GGA-PBEsol gives HfMo5 in P4/mmm a bulk modulus B0 of 239 GPa.

GAM predicts that Ca2LaSe6Ta in R-3 has a calculated energy band gap of 0.91 eV.

r²SCAN predicts that La2ScAg3 in P4/mmm has a ΔEf of -0.25 eV atom⁻¹.

GGA-PBEsol gives GeO8Zr3 in C2/m a ΔEf of -2.97 eV atom⁻¹.